Simulation summary

Formula & Space group & System & Functional & Remark & Result \\
\hline
Ba₄SnP₄ & P-43n & - & r2SCAN+rVV10 & - & modulus of rigidity 21 GPa; elastic modulus (E) 55 GPa \\
K₂ZnV₂O₇ & P-42₁m & - & r2SCAN+U & - & atomic volume 17 A^3/atom \\
Rb₅Li₈Mg₆H₈F₁₇ & Amm2 & - & r2SCAN+rVV10 & - & atomic volume 11 A^3/atom \\
NaInSb3As & Pnma & temperature: 600, bands: hse06, carriers: electrons, doping: 19 & AMSET without the carriers' screening of phonons (r2SCAN's bands fitted to HSE06's, with spin-orbit coupling) & - & Seebeck coefficient calculated with AMSET at 600 K and an electron concentration of 10¹⁹ cm⁻³ -379 μV K⁻¹; (S²σ)_max (n-type, T = 600 K, AMSET) 20.6 μW/(cm K²); maximum n-type power factor along the best axis at 600 K (AMSET) 38.5 μW/(cm K²); AMSET n-type PF_best/PF_worst at 600 K and the optimal doping for the best axis 5.0; maximum n-type thermoelectric figure of merit at 600 K for an assumed κL 0.63 \\
Cd3Ga2Si2P4S4 & P-4 & - & r2SCAN & - & B0 52 GPa \\
calcite-type AlBO₃ & - & - & HSE06+D3 & - & theoretical minimum direct energy gap 8.12 eV; crystallographic density Dx 3.67 g/cc; formation energy ΔEcp relative to the most competing phases -11 meV/atom \\
Hf₂ZrTaB₄ & Pm & - & r2SCAN & - & atomic volume 13 A^3/atom \\
MnFeSi₂ & P2₁ & - & r2SCAN & - & atomic volume 11 A^3/atom \\
PdAlGe & F-43m & - & r2SCAN & - & total magnetic moment per atom 0.0 μ_B/atom \\
MgAgAs & F-43m & - & PBEsol & - & modulus of rigidity 26 GPa; elastic modulus (E) 69 GPa \\
Gd₂AsO₂ & P-1 & - & r2SCAN & - & modulus of rigidity 34 GPa; elastic modulus (E) 89 GPa \\
(150)-oriented Y₃SiSe₂ surface & Immm & - & r2SCAN & - & work function Φ 3.0 eV \\
(10-13)-oriented MgTe surface & P6₄22 & - & r2SCAN+rVV10 & perhaps lowered by a distortion & surface energy 0.5 J/m^2 \\
Tl₂PtAs₄Se₈ & P-1 & - & r2SCAN+rVV10 & with spin-orbit coupling & formation energy ΔEcp relative to the most competing phases 52 meV/atom \\
(111)-oriented Au₂Hg₃ surface & P4₁32 & - & r2SCAN & perhaps lowered by a distortion & surface energy 0.2 J/m^2 \\
AuO2 & P42/mnm & (211) surface & r2SCAN & - & surface energy 0.8 J/m^2 \\